Compound	System	Method	Remark	A_iso(¹⁷⁷Hf) [MHz]	¹⁷⁷Hf anisotropic hyperfine parameter b (A∥ = a + 2b) [MHz]
m-HfO2	La-for-Hf substitution neighboring a Zr-for-Hf substitution, charge +1, spin 1, about C1 symmetry, nucleus: Hf with 7 O at 2.02 to 2.45 Å, 5.06 Å from the atom with the most spin	r²SCAN on HSE06 geometries	the isotropic part lacks core polarization	-9.67	-0.43